Computed values

palmierite-type strontium orthovanadate by r²SCAN → ∂E$_{g}$/∂p 14.8 meV/GPa, calculated band gap volume deformation potential -1.30 eV, calculated direct-gap volume deformation potential a$_{V}$ -1.19 eV, modulus of hydrostatic compression 87.8 GPa